First-principles data

| Formula | System | Functional | Remark | Result |
|---|---|---|---|---|
| OH-terminated amorphous SiO2 (4.1 OH nm⁻²) | band of the O-H stretch of hydrogen-bonded OH bonded to Si (one mode per cell) at the reacting site before the step O-H* + (O)2HfCl2* → (O)3HfCl* + HCl (earlier: HfCl4 binds at O-H and loses Cl as HCl, then the grafted group loses Cl as HCl to another O-H), cell area 1.5 nm² | rev-vdW-DF2 | not checked against measurements; one small patch, and a learned potential made the glass | infrared band strength per cell for out-of-plane polarisation 150 km/mol |
| m-HfO2 | pair made of a substitutional Al impurity at the Hf site and an interstitial F atom, charge -1, spin 1/2, about C1 symmetry, nucleus: Al with 5 O at 1.83 to 2.13 Å, part of the defect, 3.58 Å from the atom with the most spin | r²SCAN on HSE06 geometries | this charge is never the stable one; the isotropic part lacks core polarization | isotropic component of the aluminum-27 hyperfine interaction -0.18 MHz; ²⁷Al anisotropic hyperfine constant b (A∥ = a + 2b) 0.31 MHz |
| gaseous CH3CH(CH3)CHC(CH3)CH3 | N2 bath gas at 100 Pa, reactant at 10 Pa | unimolecular rate theory on ωB97M(2)//PBE0-D3(BJ) | the same calculation in ωB97M-V missed its lab check on main-group rates; faster routes may be missing | log₁₀ k_uni,tot (s⁻¹), upper bound for one-step decomposition at T = 100 °C -24.2; log₁₀ k_uni,tot (s⁻¹), upper bound for one-step decomposition at T = 200 °C -15.0; log₁₀ k_uni,tot (s⁻¹), upper bound for one-step decomposition at T = 300 °C -9.0; log₁₀ k_uni,tot (s⁻¹), upper bound for one-step decomposition at T = 400 °C -4.7; temperature at which the maximum estimate of the total one-step unimolecular dissociation rate reaches 0.01 s⁻¹ 485 °C |
| amorphous InGaZnO4 | O atom (bonded to 1 In, 1 Ga and 1 Zn; 1.58 Å from the defect) at interstitial H (charge -1; as a hydroxyl; nearest metals Zn at 2.2 Å, Ga at 2.2 Å, Ga at 2.6 Å, Zn at 2.8 Å and In at 3.1 Å) | DFT (r2SCAN) | not checked against measurements; a learned potential made the glass; metals trap two of the electrons, and in HSE06 such forms are almost never as stable as charge +1; includes a lasting rearrangement of the glass; without the cell's charged background, about 0.2 eV higher per unit of positive charge; with the core hole its sign may differ | initial-state O 1s binding energy relative to the average for oxygen in the defect-free film 0.22 eV; O 1s binding energy shift in the initial-state approximation, relative to the same atom without the defect -0.06 eV |
| Ti3AlC(001)/m-HfO2(001)/Ti3AlC(001) stack | Ti atom (bonded to 1 C at 2.20 Å, 2 O at 2.21 to 2.51 Å and 2 Al at 2.64 to 2.93 Å; 0.3 Å outside the electrode's outer plane) in a stack | PBEsol ΔSCF on r²SCAN geometries | atoms' shifts narrowly missed their lab check; one small model of the interface; the stack's own moments are left out | EB(Ti 2p3/2) relative to EF, calibrated to one measured peak 455.12 eV; shift in Ti 2p binding energy from its average over the electrode's interior titanium atoms 0.53 eV; initial-state Ti 2p binding-energy shift with respect to the average line position in the electrode interior 0.80 eV; Ti 2p ΔBE (screening contribution, vs. electrode-interior average) -0.27 eV |
| amorphous Al2O3 with 7.2 OH per nm² | trimethylaluminium adsorbed, 1.11 nm² cell | r²SCAN+rVV10 | not checked against measurements; includes a surface proton's move; one patch of a glass that a learned potential made; the slab has a lower form | molecular E_ads, negative for exothermic adsorption -1.90 eV |
| one N atom replacing one O atom in amorphous In-Zn oxide (In:Zn atomic ratio 5:1) | at an O position whose bonds measured 1.86 and 1.98 Å to Zn and 2.04 Å to In before the defect was introduced | hybrid DFT (HSE06) | a learned potential made the glass; not checked against measurements, and a related check on crystals missed; one site in one model | energy of the oxygen vacancy filling reaction with half a molecule of N2 (defect charge 0 unfilled and -1 filled, Fermi level at the conduction band minimum, negative if favoured) 2.74 eV; energy of the oxygen vacancy filling reaction with half a molecule of N2 (defect charge +2 unfilled and -1 filled, Fermi level at the conduction band minimum, negative if favoured) 2.12 eV |
| otherwise H-capped (000-1) surface of the 4H polytype of SiC | reaction SiH2Cl* + H* → SiH2* + HCl(g) (elimination from an adsorbed fragment; the group's Cl leaves with the other site's H, and its Si atom bonds to that site) at two neighbouring top atoms (C-SiH2Cl and C-H), 0.98 nm² supercell | HSE06-D3(BJ)//r²SCAN+rVV10 | its k-points omit Γ, so the gap may be too wide | lowest unoccupied energy level of the product slab with respect to vacuum, without any gaseous by-product -1.10 eV |